At the DFT-PBEsol level, AgCeCu$_{2}$ (No. 194) shows a largest spin moment on one atom of 0.455 μB.